DFT results

At the r²SCAN + T-matrix and Boltzmann transport level, a Ge atom occupying a C lattice site in 3C-SiC in F4̄3m, No. 216 (defect conc. 1E20/cm3, q = +2, 2 unpaired e⁻, excl. free-carrier scattering) (remark: this method missed its lab check on dopants that give free carriers; the defect's scattering is probably a little low; leaves out scattering by the defect's spin or reorientation; may not be converged in the phonon mesh; rough, as its electronic state depends on the k-points) shows a lattice thermal conductivity (T = 300 K, boundary mean free path Λb = 20 nm) of 26.9 W/m-K, a lattice thermal conductivity (T = 300 K, boundary mean free path Λb = 100 nm) of 53.2 W/m-K and a lattice thermal conductivity (T = 300 K, boundary mean free path Λb = 1000 nm) of 83.6 W/m-K.